Computed values

formula & system & theory & remark & result \\
\hline
(111) face of bare copper & ordered monolayer of the phosphonic acid C10H6F17O3P (R-PO(OH)2 → RPO3* + H2, R = 1H,1H,2H,2H-perfluorodecyl), 2.6 × 10¹⁴ molecules/cm², 1 per cell & rev-vdW-DF2 & this kind of calculation missed its lab check; such tilts were far too large & tilt of the tails from the surface normal 49 degrees \\
the reactant complex of the gas-phase abstraction Ru(EtCp)2 + H → Ru(cyclo[C(CHCH3)CHCHCHCH])(EtCp) + H2 & doublet & ωB97X-D3(BJ) & - & C-H distance (bond that the reaction breaks) 1.10 Å; C-H Mayer bond order (bond that the reaction breaks) 0.94; H-H distance (bond that the reaction forms) 2.94 Å; H-H Mayer bond order (bond that the reaction forms) 0.00 \\
amorphous InGaZnO4 with a low mass density of 5.24 g cm⁻³ & O atom (bonded to 1 In and 2 Ga; 2.71 Å from the defect) at an O vacancy (charge 0; the missing O was bonded to 1 In, 1 Ga and 1 Zn; nearest metals Zn at 1.6 Å, Ga at 1.8 Å, In at 2.5 Å, Zn at 2.6 Å and In at 3.1 Å) & r²SCAN & not checked against measurements; a learned potential made the glass; with the core hole its sign may differ & initial-state O 1s binding-energy shift (relative to its element's mean in the defect-free film) 0.10 eV; initial-state O 1s binding-energy shift (relative to the same atom without the defect) -0.06 eV \\
Rh(111) with an adatom & added Rh atom (originally bonded to 3 Rh) carrying 2 acac, 1.55 nm² cell & r2SCAN+rVV10 & its electronic state is in doubt; r2SCAN+rVV10's magnetism here may be an artefact & Bader charge of the Rh atom 0.89 e; total Bader charge of the ligands -1.65 e; outward displacement of the Rh atom 0.29 Å; length of the Rh atom's shortest bond to the surface 2.63 Å; number of the Rh atom's remaining bonds to the surface 2 \\
Si vacancy with added 2 H near the interface of SiO2 on 4H-SiC(11-20) & 2.3 Å deep in the 4H-SiC, measured from interface 1 & HISS & one site in one model; the defect moves or rebonds away from this site; a broken-symmetry spin state; not checked against measurements & binding energy (positive if bound) relative to 2 free H atoms (charge 0 before and after) 7.48 eV; binding energy (positive if bound) relative to 2 free H atoms (Fermi level at the VBM of 4H-SiC) 4.05 eV; binding energy (positive if bound) relative to 2 free H atoms (Fermi level at mid-gap of 4H-SiC) 7.15 eV \\
amorphous phase of In-Ga-Zn-O with 5:1:6 cation stoichiometry & Zn atom (bonded to 5 O at 1.98 to 2.38 Å), pristine structure from quench run 1 & HSE06 on r2SCAN geometries & such values missed their lab check; a learned potential made the glass & quadrupole coupling C_Q of ⁶⁷Zn 18.8 MHz \\
Bi/F co-substituted TiO2 (α-PbO2 type, 8 f.u., 1 Bi replacing Ti and 1 F replacing O) & lowest-energy config. found, stress σ = 0 & PBEsol & the same calculation in r2SCAN+rVV10 missed its lab check; the α-PbO2-type cell is partly reconstructed; these methods wrongly put other TiO2 phases below rutile; the α-PbO2-type cell's phonons weren't tested & energy relative to the rutile phase -10.8 meV per formula unit \\
(-111)-oriented monoclinic ZrO2 after surface hydroxylation (4.5 × 10¹⁴ OH/cm² in bridging sites) & S atom (bonded to H and C, and to Zr of the surface; donating an H bond to O) of intact adsorbed EtSH, 0.75 nm⁻² coverage & r2SCAN ΔSCF on r2SCAN+rVV10 geometries & its lab check passed, but had no case like this; at best metastable, as a reacted form is lower & core-level S 2p3/2 binding energy (from the vacuum level of the adsorbate-free surface, calibrated to one measured line) 168.15 eV \\
H at an interstitial site in amorphous In-Ga oxide (In:Ga = 2:1 at. ratio) & - & r²SCAN & a learned potential made the glass; not checked against measurements; the RPA puts such levels lower in energy & standard deviation over samples of the transition level (+1/-1, between each charge's most stable site, counting only the hydride at -1) 0.12 eV \\
gas-phase oxygen transfer Ru(C2H5)Cp(CO) + N2O → RuO(C2H5)Cp(CO) + N2 & - & r2SCAN-D4 on a saddle from the learned potential OrbMol-v2 & not checked against measurements; DFT didn't confirm this saddle & transition-state electronic energy relative to the separated reactants (triplet path, step 2 of 2) 87.5 kJ/mol \\
β-Si3N4 & N vacancy paired with a Si-on-N antisite defect, charge +2, on the N site with 3 Si at 1.73 to 1.74 Å and the N site with 3 Si at 1.73 Å, atom: Si with 1 N at 1.91 Å and 3 Si at 2.18 to 2.19 Å, part of the defect & PBEsol ΔSCF on r2SCAN geometries & such values missed their lab check; the frozen core may make Si's shifts 10 to 20% too large & core-level Si 2p binding-energy shift (relative to the perfect crystal) -1.83 eV \\
a free-standing (001) film of 8 cation layers cut from tetragonal (P42/nmc) HfO2 & indexed on a 3.6 × 3.6 × 5.2 Å cell, with 2 H2O taken up on each face per 25 Å² cell & PBEsol on r2SCAN+rVV10 geometries & not checked against measurements & energy of the crystal that it was cut from relative to the bulk monoclinic (P21/c) phase 134.8 meV per cation \\